First-principles data

Formula  Symmetry  Case  Method  Remark  Result  expt.
BiSeBr  -  neutral bismuth-on-bromine antisite defect (BiBr) in a sheet, 36-atom supercell  sX-LDA  doubtful: differences from other cells or methods may come from unequal k-meshes, smearings or other settings  largest atomic spin magnetic moment 0.794 Bohr magnetons  -
ZnInAsSe  R3m, No. 160  gallium dopant on a zinc site (GaZn), 1 in every 7 substituted  SevenNet-0 (machine-learned potential)  -  substitutional energy 0.38 eV  -
Au6Cu7  R-3m  (10-11) surface, 12.6 Å film  DFT (LDA)  -  work function Φ 5.04 eV  -
Cd2Zn3S5(100) surface  C2, No. 5  4.4 Å thin film  DFT-HSE06  -  specific surface energy 0.73 J/m2  -
W4Pt4Ag3Au  I4mm, No. 107  -  SCAN+rVV10  doubtful: it includes the strain energy of another functional's geometry  alloy formation enthalpy from the P4/nmm parent compounds WPtAg and WPtAu -12.37 meV per atom  -
YScAlInN4  P2/m, No. 10  neutral scandium-on-aluminum antisite defect (ScAl), 32-atom supercell  GW (G₀W₀@HSE06)  -  calculated largest Eg near the Fermi energy 2.360 eV; calculated highest occupied to lowest unoccupied eigenvalue gap 2.360 eV  -
TaW5Mo  Fmm2, No. 42  -  DFT-r2SCAN  -  a-axis length 3.179 Å; unit-cell parameter b 4.510 Å; c 31.47 Å  -
B2NP(100) surface  P-4m2, No. 115  4.3 Å thin film  DFT-r2SCAN  -  nearest-neighbor distance averaged over all atoms 1.696 Å; film thickness measured between the outermost atomic centers 3.571 Å; min. internuclear distance 1.558 Å  -
TaRh2Ga  P4/mmm  -  PET-OMat-S (machine-learned potential)  -  arithmetic mean of the Voigt and Reuss shear moduli 89.46 GPa; VRH-averaged elastic modulus E 234.8 GPa; elastic stiffness c11 342.3 GPa; elastic stiffness c12 129.6 GPa; elastic stiffness c13 158.0 GPa; elastic stiffness c33 303.8 GPa  -
LaY3Te4  Cmmm  -  DFT-HSE06  -  electronic DOS in a window of about ±0.4 eV centered on the Fermi energy 0.527 states/eV per atom  -
Na2Lu2S3O  C2, No. 5  -  DFT-PBEsol  doubtful: the cell's symmetry or starting geometry may have kept it from a lower structure  alloy formation enthalpy from the I41/amd parent compounds NaLuO2 and NaLuS2 120.9 meV per atom  -
RuCo3Cu  R3m  -  PET-OMat-S (machine-learned potential)  -  arithmetic mean of the Voigt and Reuss shear moduli 91.94 GPa; VRH-averaged elastic modulus E 237.2 GPa; elastic stiffness c11 355.6 GPa; elastic stiffness c12 136.3 GPa; elastic stiffness c13 95.97 GPa; elastic stiffness c33 333.2 GPa  -
Ti3Co2Cu3  P-62m, No. 189  -  DFT-r2SCAN  -  electronic DOS in a window of about ±0.4 eV centered on the Fermi energy 0.629 states/eV per atom  -
MgPb2S2Se(11-20) surface  P-3m1, No. 164  8.1 Å thin film  HISS  -  VBM depth below vacuum 5.56 eV  -
wolframite-type FeVO4  P2/c, No. 13  neutral oxygen interstitial (O_i), 24-atom supercell  r²SCAN+rVV10  not the ground state  net spin magnetic moment per cell 20 Bohr magnetons; largest atomic spin magnetic moment 3.909 Bohr magnetons  -
TbIr2Si2  P4/nmm  -  DFT-r2SCAN  -  electronic DOS in a window of about ±0.2 eV centered on the Fermi energy 0.479 states/eV per atom; spin polarization ratio near the Fermi energy -5.75 %; largest atomic spin magnetic moment 6.041 Bohr magnetons  TbIr2Si2 (I, I4/mmm): ordered moment = 8.1 μB (for Tb)
YIrGa  Pnma, No. 62  scandium dopant on an yttrium site (ScY), 1 in every 8 substituted  DFT-HSE06  -  substitutional energy 0.10 eV  -
Ni5Al3  Pbam, No. 55  -  DFT-HSE06  -  electronic DOS in a window of about ±0.4 eV centered on the Fermi energy 0.314 states/eV per atom  -
BaIr2BAs  I4mm  (100) surface, 7.9 Å film  DFT-PBEsol  -  work function Φ 3.89 eV  -
FeCoPd6  P4/mmm, No. 123  iridium dopant on a cobalt site (IrCo), 1 in every 4 substituted  mBEEF  doubtful: it includes the strain energy of another functional's geometry  substitutional energy 0.19 eV  -
CsCl-type RhIn  Pm-3m  Sn substituting for Rh, 1 in 16  DFT-PBEsol  -  electronic DOS in a window of about ±0.4 eV centered on the Fermi energy 0.521 states/eV per atom  -
In3GaS4Te2  Cm, No. 8  chlorine dopant on a sulfur site (ClS) (site 4 of 4), 1 in every 12 substituted  DFT-r2SCAN  -  electronic DOS in a window of about ±0.4 eV centered on the Fermi energy 0.102 states/eV per atom  -
HfAuAl(10-10) surface  P-62m, No. 189  17.5 Å thin film  DFT-PBEsol  -  specific surface energy 2.12 J/m2  -
SrGaN(100) surface  P4/nmm, No. 129  9.4 Å thin film  DFT-r2SCAN  -  nearest-neighbor distance averaged over all atoms 2.067 Å; film thickness measured between the outermost atomic centers 7.627 Å; min. internuclear distance 1.795 Å  -
Zn3In  Cmcm  (001) surface, 8.4 Å film  DFT-PBEsol  -  electronic DOS in a window of about ±0.2 eV centered on the Fermi energy 0.329 states/eV per atom  -
Mg3Y3LuCo2  Pm, No. 6  -  DFT-HSE06  -  ΔEf -0.04 eV/atom  -
Zn2SeTe  Cm, No. 8  bromine dopant on a tellurium site (BrTe) (site 2 of 3), 1 in every 9 substituted  DFT (LDA)  doubtful: it includes the strain energy of another functional's geometry  substitutional energy 0.47 eV  -
LaRhCuZn(11-20) surface  R3m, No. 160  8.5 Å thin film  DFT-r2SCAN  -  calculated band gap 0.00 eV  -
Ta5MoN6  P-6, No. 174  -  PET-OMAD-S (machine-learned potential)  -  elastic stiffness c44 195.2 GPa; Poisson's ratio from the Hill-averaged bulk and shear moduli 0.265  -
Nb3Ir  Pm-3n  Al substituting for Ir, 1 in 8  r²SCAN-L  -  electronic DOS in a window of about ±0.4 eV centered on the Fermi energy 0.773 states/eV per atom  -
AgAuSn2Sb2  P-4m2, No. 115  -  DFT-r2SCAN  -  V/N 26.3 Å³ per atom  -
TiTaCo2Al2Ni2  Cm, No. 8  -  MACE-MPA-0 (machine-learned potential)  -  bulk modulus B 163 GPa  -